Q: What does linear response in PBEsol give for Sc3Se2S2 [C2/m, #12]?
A: The dimensionless e-ph coupling constant is 0.28.

Q: What does r2SCAN give for the Zr3GeC (010) surface [Cmcm, #63]?
A: The surface formation energy is 1.85 J m-2.

Task: estimate the r2SCAN+U result for V3O5 [P2/c].
Answer: crystallographic density Dx 4.69 g/cc and signed distance to the hull of all other phases (positive above) -12 meV/atom
Measurements on V3O5 (P2/c) find a density of 4.72 g/cm³ (low-temperature phase, 298 K, calculated from X-ray cell).

Task: estimate the r2SCAN+U result for Fe4O3F5 [Cmcm, #63].
Answer: magnetization M 0.08 μB/atom

Q: What does r2SCAN give for NbPS [Immm, #71]?
A: The modulus of rigidity is 84 GPa and the Young's modulus (Y) is 212 GPa.

Task: estimate the r2SCAN result for Na2ZnS2 (sodium zinc sulfide) [Ibam, #72].
Answer: r2SCAN-BTE phonon thermal conductivity at room temperature, maximised over all directions 1.75 W/(m K)

Task: estimate the r2SCAN result for Ag2CdSiSe2S2 [C2, #5].
Answer: electronic part of the relative permittivity (εel) 6.47, lowest zone-center optical phonon frequency 32 1/cm, highest Γ-point phonon frequency including LO–TO splitting 519 1/cm and dielectric factor 1/ε∞ − 1/ε0 in the Fröhlich coupling 0.0511

Task: estimate the r2SCAN result for CrTiVTe4 (chromium titanium vanadium telluride) [Cm, #8].
Answer: volume per atom 25.0 Å³ per atom

Task: estimate the HSEsol result for Cd2ZnSe3 (cadmium zinc selenide) [Imm2, #44].
Answer: static relative permittivity 9.3

Task: estimate the r2SCAN+rVV10 result for Rb3Ag3As2 (rubidium silver arsenide) [R-3m, #166].
Answer: K0 26 GPa

Task: estimate the r2SCAN result for the Dy-Mg-Bi compound DyMg5Bi4 [P-3m1, #164].
Answer: volume per atom 28.5 Å³ per atom

Task: estimate the PBEsol result for the (001) surface of Ba4Nb25O40 (barium niobium oxide) [P2/m, #10].
Answer: work function 4.44 eV